transition-state theory on r2SCAN+rVV10 gives the etch step (*N)2SiF2 + HF(g) + NH3(g) → (*N)SiF3 + *NH + NH3(g) (HF breaking the Si-N back bond, with NH3 as the proton's relay; once the site has reacted with 1 HF; the site also has a dative bond to *NH2) on OH/NH-terminated β-Si3N4(0001) (6.0 OH/nm², 6.0 NH/nm²) (1.50 nm² surface cell) (remark: this method missed its lab check on barriers; a higher saddle may lie on the way; a lower path may exist; a proton is already shared or passed in the adsorbed state; the saddle covers only a later part of the step; the surface is metastable, as it has a lower form) a log10 of the rate constant of crossing the barrier in s⁻¹ (from the adsorbed state, 25 °C) of -16.9.